Simulation summary

Formula	System	Theory	Remark	Result
GaN(0001), with three Cl for every four top Ga atoms	one impact of a neutral 25 eV Ar atom, incident along the normal, aimed at a point 0.1 Å from the highest Ga atom, on a line that passes 1.78 Å from Cl 1.8 Å above the top and 1.85 Å from Cl 1.8 Å above the top, slab at 0 K, depths below the host's highest atom, negative above it	r²SCAN molecular dynamics	one trajectory, not a mean	instantaneous penetration depth of the projectile at 1.2 fs -5.02 Å; instantaneous penetration depth of the projectile at 7.1 fs -4.37 Å; instantaneous penetration depth of the projectile at 13 fs -3.72 Å; instantaneous penetration depth of the projectile at 19.2 fs -3.08 Å; instantaneous penetration depth of the projectile at 26.1 fs -2.44 Å; instantaneous penetration depth of the projectile at 34.1 fs -1.83 Å
Si0.5Ge0.5(100)-(2×1), with one Cl on each dimer atom	one impact of a neutral 15 eV Ar atom, incident along the normal, aimed at a point 0.1 Å from the highest Si atom, on a line that passes 0.64 Å from Cl 1.9 Å above the top and 0.10 Å from Si at the top, slab at 0 K, depths below the host's highest atom, negative above it	r²SCAN molecular dynamics	one trajectory, not a mean	instantaneous penetration depth of the projectile at 1.3 fs -5.58 Å; instantaneous penetration depth of the projectile at 8.9 fs -4.93 Å; instantaneous penetration depth of the projectile at 16.6 fs -4.28 Å; instantaneous penetration depth of the projectile at 25 fs -3.64 Å; instantaneous penetration depth of the projectile at 29.2 fs -3.40 Å; instantaneous penetration depth of the projectile at 40.7 fs -3.08 Å
restructured form of amorphous SiO<sub>2</sub> with F	one impact of a neutral 25 eV F atom, impacting along the normal, in-plane distances 0.56 Å from F (1.4 Å below the top) and 0.92 Å from Si (2.3 Å below the top), at 0 K, when the force on the projectile peaks	r²SCAN molecular dynamics	the slab is thin for this impact; one trajectory, not a mean; a learned potential made the glass	height of the topmost host atom minus that of the projectile 0.55 Å
WSe<sub>2</sub> monolayer	one impact of a neutral 25 eV Ar atom, normal-incidence trajectory aimed 0.1 Å off the highest W, 1.84 Å from one top-layer Se and 1.87 Å from another, slab at 0 K, depths from the highest host atom, positive downward	r²SCAN molecular dynamics	one trajectory, not a mean	instantaneous penetration depth of the projectile at 45.4 fs -0.19 Å; instantaneous penetration depth of the projectile at 63.8 fs -0.81 Å; instantaneous penetration depth of the projectile at 77 fs -1.47 Å; instantaneous penetration depth of the projectile at 89.3 fs -2.12 Å; instantaneous penetration depth of the projectile at 101.4 fs -2.77 Å; instantaneous penetration depth of the projectile at 113.5 fs -3.42 Å
bare amorphous Al2O3	one impact of a neutral 15 eV Ar atom, incident along the normal, on a line that passes 0.79 Å from O 0.6 Å below the top and 0.88 Å from Al 1.2 Å below the top, slab at 0 K, depths below the host's highest atom, negative above it	r²SCAN molecular dynamics	one trajectory, not a mean; a learned potential made the glass	instantaneous penetration depth of the projectile at 1.3 fs -2.64 Å; instantaneous penetration depth of the projectile at 8.9 fs -1.99 Å; instantaneous penetration depth of the projectile at 16.7 fs -1.34 Å; instantaneous penetration depth of the projectile at 25.4 fs -0.71 Å; instantaneous penetration depth of the projectile at 34.2 fs -0.31 Å; instantaneous penetration depth of the projectile at 46.5 fs -0.20 Å
clean Cu(111) surface	one impact of a neutral 50 eV Ar atom, 30° off normal, 0 K slab, initial line of flight 0.53 and 1.92 Å from two Cu atoms of the top layer, depth z positive into the slab from the outermost host atom	r²SCAN molecular dynamics	one trajectory, not a mean	instantaneous penetration depth of the projectile at 0.8 fs -3.90 Å; instantaneous penetration depth of the projectile at 5 fs -3.33 Å; instantaneous penetration depth of the projectile at 9.2 fs -2.77 Å; instantaneous penetration depth of the projectile at 13.4 fs -2.21 Å; instantaneous penetration depth of the projectile at 17.6 fs -1.65 Å; instantaneous penetration depth of the projectile at 22.1 fs -1.10 Å
aminated m-HfO<sub>2</sub>(001) surface, with 3.8 nm⁻² bridging NH<sub>2</sub> and 3.8 nm⁻² bridging OH	one impact of a neutral 25 eV Ar atom, θ<sub>i</sub> = 0°, aimed at a spot 0.1 Å from the highest-lying Hf atom, trajectory line 1.90 Å from H lying 1.2 Å above the top and 1.82 Å from N lying 0.4 Å above the top, T = 0 K, depth counted down from the host's highest atom, negative above it	r²SCAN molecular dynamics	one trajectory, not a mean	instantaneous penetration depth of the projectile at 37.6 fs -0.72 Å; instantaneous penetration depth of the projectile at 46.6 fs -1.20 Å; instantaneous penetration depth of the projectile at 55.6 fs -1.73 Å; instantaneous penetration depth of the projectile at 64.6 fs -2.27 Å; instantaneous penetration depth of the projectile at 73.6 fs -2.81 Å; instantaneous penetration depth of the projectile at 82 fs -3.32 Å
Si(100)-(2×1), with one Cl on each dimer atom	one impact of a neutral 5 eV Cl atom, incident along the normal, on a line that passes 1.91 Å from Si 1.2 Å below the top and 0.14 Å from Si 2.5 Å below the top, slab at 0 K, depths below the host's highest atom, negative above it	r²SCAN molecular dynamics	one trajectory, not a mean	instantaneous penetration depth of the projectile at 1.3 fs -4.57 Å; instantaneous penetration depth of the projectile at 13 fs -3.94 Å; instantaneous penetration depth of the projectile at 24.9 fs -3.31 Å; instantaneous penetration depth of the projectile at 37.2 fs -2.68 Å; instantaneous penetration depth of the projectile at 50 fs -2.05 Å; instantaneous penetration depth of the projectile at 62.9 fs -1.42 Å
monolayer of MoS2	one impact of a neutral 50 eV Ar atom, incident at 75° from the normal, on a line that passes 1.74 Å from S at the top and 1.81 Å from S at the top, slab at 0 K, depths below the host's highest atom, negative above it	r²SCAN molecular dynamics	one trajectory, not a mean	instantaneous penetration depth of the projectile at 125.6 fs -3.80 Å
MgO(100) surface without adsorbates	one impact of a neutral 50 eV Ar atom, perpendicular impact aimed 1.09 Å off a top O and 1.11 Å off a top Mg, slab held at 0 K, depths counted downward from the highest host atom, negative above it	r²SCAN molecular dynamics	one trajectory, not a mean	instantaneous penetration depth of the projectile at 23.1 fs -0.65 Å; instantaneous penetration depth of the projectile at 32.2 fs 0.00 Å; instantaneous penetration depth of the projectile at 125.9 fs 0.71 Å; instantaneous penetration depth of the projectile at 169.5 fs -1.11 Å; instantaneous penetration depth of the projectile at 202.3 fs -3.06 Å; instantaneous penetration depth of the projectile at 234.2 fs -5.00 Å
rearranged form of amorphous Si3N4 with F and NH	one impact of a neutral 25 eV Br atom, incident along the normal, on a line that passes 1.77 Å from H 0.7 Å above the top and 1.30 Å from N at the top, slab at 0 K, depths below the host's highest atom, negative above it	r²SCAN molecular dynamics	one trajectory, not a mean; a learned potential made the glass	instantaneous penetration depth of the projectile at 1.2 fs -3.31 Å; instantaneous penetration depth of the projectile at 9.2 fs -2.68 Å; instantaneous penetration depth of the projectile at 17.3 fs -2.05 Å; instantaneous penetration depth of the projectile at 25.4 fs -1.43 Å; instantaneous penetration depth of the projectile at 35.1 fs -0.74 Å; instantaneous penetration depth of the projectile at 46 fs -0.12 Å